{"formula": "α-GeTe", "sg": "R3m", "case": "Be on Ge's site", "xc": "hybrid DFT (HSE06)", "remark": "this method missed its lab check", "only stable charge [e]": 0.00}
{"formula": "gas-phase reaction ZrCp2Cl2 + H2O → ZrCpCl2(OH) + CpH", "xc": "transition-state theory on ωB97M-V//PBE0-D3(BJ)", "remark": "not checked against measurements; the barrier from the reactants' complex may be much higher", "log10 of the rate per molecule in s⁻¹ under 100 Pa of the co-reactant (200 °C)": -8.0, "log10 of the rate per molecule in s⁻¹ under 100 Pa of the co-reactant (300 °C)": -6.2, "log10 of the rate per molecule in s⁻¹ under 100 Pa of the co-reactant (400 °C)": -4.8}
{"formula": "w-CoO(0001) with a bridging OH density of 5.7 × 10¹⁴ cm⁻² (Co native oxide model)", "case": "reaction [C6H6N]* + HfCl4 → Cl* + [C6H6N]HfCl3* at a full inhibitor layer of aniline (bound by aniline + OH* → C6H6N* + H2O; 3.6 per nm²), less one molecule per cell,, 1.40 nm² cell, gas at 10 Pa", "xc": "transition-state theory on rev-vdW-DF2//r2SCAN+rVV10", "remark": "not checked against measurements; no saddle was found; the product can fall back, so it assumes a further step that takes 1 s; the products lie above the transition state; this method nearly closes the oxide's gap; with estimated vibrations", "log10 of the net rate per site in s⁻¹, ignoring competing reactions (150 °C)": -7.2, "log10 of the net rate per site in s⁻¹, ignoring competing reactions (250 °C)": -5.6, "log10 of the net rate per site in s⁻¹, ignoring competing reactions (350 °C)": -4.5}
{"formula": "zinc-blende AlP", "sg": "F-43m", "case": "interstitial Si", "xc": "hybrid DFT (HSE06)", "remark": "a lower state may be missing; a charge may not be stable; this method missed its lab check", "transition level above valence band (+2/+1) [eV]": 1.40, "transition level below conduction band (+2/+1) [eV]": 0.89, "transition level above valence band (+1/0) [eV]": 1.54, "transition level below conduction band (+1/0) [eV]": 0.74}